DFT results

We ran HSE06 on the (100) Al<sub>2</sub>CaTe<sub>4</sub> surface (space group I422) (16.0 Å thick layer) and found that its ionization energy is 6.14 eV.

We ran rSCAN on Bi substituting for Te (site 3 of 3) in BaAg2SiSTe3 (space group P1) (16.7% Bi) and found that its M<sub>tot</sub> per cell is 0.926 μ_B and its largest on-site spin moment is 0.194 μ_B.